DFT results

Na-doped (10^17.3 cm⁻³) ZnTe alloyed with 32% MgTe and grown at 600 °C with an anion share of 1 was studied in VASP (PBEsol) (remark: in holes, at the solubility limit), where its log10 of the doping limit per cubic centimeter equals 18.04.

Within VASP (PBEsol with hybrid band edges), SnS, doped with 10^19.43 cm⁻³ Na and 10^19.4 cm⁻³ Pb, grown at 300 °C with anion share 1 (remark: in holes, at the solubility limit) is found to have a log10 of the doping limit per cubic centimeter of 19.71.

WS2:Nb (N_Nb = 10^19.5 cm⁻³, T_growth = 700 °C, anion share = 0.7) was studied in VASP (PBEsol) (remark: in holes, at the solubility limit), where its log10 of the doping limit per cubic centimeter equals 20.61.

BAs with 40% BP, doped with 10^17.3 cm⁻³ Be, grown at 900 °C with anion share 0.5 and 10^−1 bar of hydrogen, annealed at 700 °C was studied in VASP (PBEsol with hybrid band edges) (remark: in holes, at the solubility limit), where its log10 of the doping limit per cubic centimeter equals 18.78.

Within VASP (PBEsol), BP:Be (N_Be = 10^19 cm⁻³, T_growth = 800 °C, anion share = 0.5) (remark: in holes, at the solubility limit) is found to have a log10 of the doping limit per cubic centimeter of 18.62.

Within HSE (25% exact exchange in Si, 33% in Ge) defect energies with mass action, Ga-doped Ge with a doping level of 10^20.3 cm⁻³ and a growth temperature of 550 °C (remark: in holes, at the solubility limit) is found to have a log10 of the doping limit per cubic centimeter of 20.40.

Within our DFT code (r2SCAN), germanium–silicon with 50% silicon content, grown at 700 °C and doped with gallium to 10^20 atoms/cm³ (remark: in holes, at the solubility limit) is found to have a log10 of the doping limit per cubic centimeter of 20.49.

beryllium-doped GaAs with a dopant concentration of 10^17.2 cm⁻³, annealed at 450 °C after growth at 625 °C, an anion share of 0.5 and a hydrogen partial pressure of 10^−1 bar was studied in VASP (PBEsol with hybrid band edges) (remark: in holes, at the solubility limit), where its log10 of the doping limit per cubic centimeter equals 19.60.